compound & system & functional & remark & result \\
\hline
single-silanol-terminated (101) surface of α-cristobalite SiO$_2$ with a hydroxyl density of 4.9 nm⁻² & etch step (*O)2(*S)SiF + HF(g) → (*O)2SiF2 + *SH (HF breaking the Si-S back bond; S in place of one of the site's O neighbours), 1.63 nm² surface cell & r2SCAN+rVV10 & - & theoretical electronic band gap of the thin slab prior to the step, with surface states included 5.67 eV; theoretical band gap of the thin slab at the transition state, including surface states 6.48 eV; theoretical bandgap of the thin slab with surface states in the adsorbed-product configuration 5.36 eV \\
β-Si3N4(0001) with 6.0 NH2 and 6.0 NH per nm² & etch step (*N)2(*NH)Ge(NH2) + HCl(g) → (*N)2(*NH)GeCl + NH3(g) (HCl replacing NH2; Ge in place of the reacting Si atom), 1.50 nm² cell & HSE06-D3(BJ)//r2SCAN+rVV10 & the saddle covers only a later part of the step & theoretical band gap of the thin slab at the transition state, including surface states 3.39 eV \\
bare Si0.5Ge0.5(100), with buckled dimers (p(2×2)) & etch step Cl2(g) → Cl (on 1 Ge) + Cl (on 1 Si) (Cl2 breaking its Cl-Cl bond), 1.22 nm² surface cell & r2SCAN+rVV10 & its k-points omit Γ, so the gap may be too wide; one random arrangement of the alloy & theoretical electronic band gap of the thin slab prior to the step, with surface states included 0.57 eV; theoretical bandgap of the thin slab with surface states in the adsorbed-product configuration 0.70 eV \\
H-terminated Si(100)-(2×1) (one H per dimer atom) & etch step (*Si)2(*SiH)SiF + HF(g) → (*Si)2SiF2 + *SiH2 (HF breaking the Si-Si dimer bond; doped with P; P in place of a subsurface Si, two bonds from the site), 1.18 nm² surface cell & HSE06-D3(BJ)//r2SCAN+rVV10 & a state is metallic, and so sensitive to the k-mesh; for very heavy doping, and the dopant's effect is uncertain by about 0.1 eV; its electronic state is in doubt; its k-points omit Γ, so the gap may be too wide & theoretical bandgap of the thin slab with surface states in the adsorbed-product configuration 0.04 eV \\